Simulation summary

Task: estimate the HSE06 result for a sheet of ZnAl2P2I2 in Fmm2 (2 layers).
Answer: calculated minimum direct band gap 2.144 eV

Q: What does r²SCAN give for the Al2InGa3Sb6 (10-10) surface in P31m (6.6 Å film)?
A: The valence band maximum below the vacuum level is 5.24 eV.

Task: estimate the PBEsol result for Fe2Co3Ni3 in Pmmm (remark: doubtful: the average over energy may be far from the value at the Fermi level itself, and can even change the other way).
Answer: density of electronic states g(E) within roughly 0.4 eV on either side of the Fermi level 0.906 states/eV per atom

Task: estimate the PBEsol result for the SiC (11-20) surface in P3m1 (6.2 Å film).
Answer: mean NN distance 1.714 Å, extent of the slab's atomic coordinates along the surface normal 4.745 Å and minimum nearest-neighbour distance 1.354 Å

Q: What does PBE give for a neutral Li vacancy in LiHS in Ama2 (48-atom cell)?
A: The total magnetic moment per cell is 1 μB and the maximum spin magnetic moment on a single atom is 0.411 μB.

Task: estimate the HSE06 result for the (110) surface of Sn2SiGe in Imm2 (12.4 Å film, hydrogen-capped).
Answer: EA 3.83 eV

Q: What does r²SCAN give for a neutral Hf-site vacancy in HfTiO4 in P-421m (24-atom cell)?
A: The total magnetic moment per cell is 4 μB and the maximum spin magnetic moment on a single atom is 0.829 μB.

Q: What does r2SCAN+rVV10 give for Au substituting for Ni in MnNiTi2O6 in R3 (1 in 4) (remark: doubtful: it includes the strain energy of another functional's geometry)?
A: The substitution energy is 3.83 eV.

Q: What does r²SCAN give for TiMoSi2 in Pmn21?
A: The density of electronic states g(E) within roughly 0.4 eV on either side of the Fermi level is 0.537 states/eV per atom.

Task: estimate the PBEsol result for the (001) surface of GeSi2N4 in P21/m (13.6 Å film).
Answer: EA 4.16 eV

Task: estimate the PBEsol result for an Au atom occupying a Cd lattice site in CdPtF6 in R-3 (1 in 4).
Answer: lattice parameter a 5.159 Å, c 14.58 Å and volume change per atom 0.043 %

Q: What does PBE give for a (001) surface slab of CsI (about 8 Å thick, with K for the outermost Cs)?
A: The EA is 1.96 eV.